Calculated properties

tetragonal rutile SnO₂, [110] axis strained uniaxially by -0.8% / DFT-r2SCAN / total energy per atom referenced to zero strain: 0.888 meV atom⁻¹ / stress along the uniaxial loading direction (positive for tension): -2.959 GPa
CsAgS₃ (cesium silver sulfide) (space group C2/c), (001)-plane biaxial strain: +1% / GW (G0W0 from PBEsol) / theoretical minimum vertical band gap: 3.033 eV
hexagonal CrSi₂, [0001] axis strained uniaxially by -0.5% / GW (G0W0 from PBE) / theoretical E_gap: 0.5 eV; vs experiment: unstrained CrSi2 (P6222): band gap = 0.3 eV (300 K)
V3Co (space group Pm-3n), +2% biaxial strain in the (110) plane / DFT-HSE06 / density of states within about 0.2 eV of the Fermi energy: 0.353 states/eV per atom / total energy per atom referenced to zero strain: 12.28 meV atom⁻¹ / mean in-plane stress (negative in compression): 7.959 GPa
NaCaYF₆ (sodium calcium yttrium fluoride) (space group P3) / DFT (LDA) / theoretical E_gap: 7.3 eV
Br1 F2 Na1 Sn1 (space group P2₁/m) / DFT-r2SCAN / V/N: 21 Å³/atom
HfZrVTe₆ (hafnium zirconium vanadium telluride) (space group R3) / r2SCAN+D3(BJ) / density of states within about 0.2 eV of the Fermi energy: 0.449 states/eV per atom / spin polarization near EF: 59.19 % / largest single-site spin moment (m_max): 1.954 Bohr magnetons
Cs2 O4 Te1 (space group I4/mmm) / DFT-HSE06 / theoretical E_gap: 2.5 eV
Co7Ag (space group P-6m2), -1.2% uniaxial strain along [11-20] / DFT-PBEsol / lattice constant a: 5.051 angstrom / lattice parameter c: 4.048 angstrom / density ρ: 9.743 g cm⁻³ / mean distance to the closest neighbouring atom: 2.441 angstrom / distance from silver to the closest atom in its first coordination shell: 2.494 angstrom / first-shell Ag bond distance (max.): 2.538 angstrom
Ba2AgB2O6 (space group C2/m) / DFT-r2SCAN / formation enthalpy: -2.5 eV per atom
CaRhAs (space group P213), at 6 GPa / SCAN+rVV10 / density of states within about 0.4 eV of the Fermi energy: 0.280 states/eV per atom
Cs2KInH4 (space group Cm) / DFT-PBEsol (remark: without LO-TO splitting) / highest optical phonon frequency at Γ: 1202 cm^-1